Simulation summary

PET-MAD-S 1.6 (machine-learned potential) run on orthorhombic InGa2As3 in Imm2 finished: V/N = 24.6 A^3/atom
PW91 run on tetragonal SnSi2 in I4_1/amd finished: V/N = 20.3 A^3/atom
r²SCAN run on K2AuPCl6 in Fm-3m finished: V/N = 25.7 A^3/atom
GFN1-xTB (tight binding) run on HfSi4C5 in Cm finished: calculated energy band gap = 1.33 eV